Computed values

product complex of the vapor-phase ligand redistribution Ta(CH3)F4 + Al(CH3)3 → Ta(CH3)2F3 + Al(CH3)2F, spin-zero state
functional: ωB97X-D3(BJ)
Al-F distance (bond that the reaction forms): 1.79 Å
Al-F Mayer bond order (bond that the reaction forms): 0.63

intermediate complex in the ligand exchange AlF3 + SnCl4 → AlClF2 + SnCl3F in the gas phase, singlet state, old and new bonds both present
functional: ωB97X-D3(BJ)
Al-F distance (bond that the reaction breaks): 1.72 Å
Al-F Mayer bond order (bond that the reaction breaks): 0.79
Sn-Cl distance (bond that the reaction breaks): 2.43 Å
Sn-Cl Mayer bond order (bond that the reaction breaks): 0.67
Al-Cl distance (bond that the reaction forms): 2.29 Å
Al-Cl Mayer bond order (bond that the reaction forms): 0.62

an intermediate of the gas-phase insertion AlF3 + SiHCl → Al(SiHClF)F2, singlet, with both the old and the new bonds, off the path
functional: ωB97X-D3(BJ)
Al-F distance (bond that the reaction breaks): 1.79 Å
Al-F Mayer bond order (bond that the reaction breaks): 0.64
Al-Si distance (bond that the reaction forms): 2.72 Å
Al-Si Mayer bond order (bond that the reaction forms): 0.23
Si-F distance (bond that the reaction forms): 1.89 Å
Si-F Mayer bond order (bond that the reaction forms): 0.51

gas-phase ligand-exchange TS for SiF2(CH3)2 + Al(CH3)3 → SiF(CH3)3 + Al(CH3)2F, on the singlet potential energy surface
functional: ωB97X-D3(BJ)
Al-F distance (forming bond): 1.84 Å
Al-F Mayer bond order (forming bond): 0.50